DFT results

When a free-standing (100) slab of monoclinic (P21/c) HfO2 with 6 cation layers (HF adsorbed on both faces, 2 per 27 Å² on each) is calculated with r2SCAN+rVV10 (remark: not checked against measurements), the surface energy (mean of both faces, relative to the crystal and free HF at 0 K) is -0.75 J/m^2, the energy with respect to the bulk monoclinic (P21/c) phase and isolated HF at 0 K is -212.9 meV per cation and the binding energy per adsorbed HF relative to the pristine film (negative for favorable binding) is -2.508 eV.
We ran HSE06 on r2SCAN+rVV10 geometries on a free-standing Hf0.5Zr0.5O2 slab (parent phase: antipolar orthorhombic Pbca, orientation: (100), cation layers: 6) (indexing cell: 10.0 × 5.2 × 5.1 Å, cation order: alternating Hf/Zr planes, H2O coverage: 4 per 27 Å² cell on each face) (remark: the same calculation in r2SCAN+rVV10 missed its lab check) and found that its surface energy (mean of both faces, relative to the crystal and free H2O at 0 K) is -0.65 J/m^2 and its binding energy per adsorbed H2O relative to the pristine film (negative for favorable binding) is -1.030 eV.
We ran LDA on r2SCAN+rVV10 geometries on a free-standing (-111) slab of monoclinic (P21/c) ZrO2 with 5 cation layers (H2O adsorbed on both faces, 2 per 44 Å² on each) (remark: the same calculation in r2SCAN+rVV10 missed its lab check) and found that its surface energy (mean of both faces, relative to the crystal and free H2O at 0 K) is 0.12 J/m^2 and its binding energy per adsorbed H2O relative to the pristine film (negative for favorable binding) is -1.631 eV.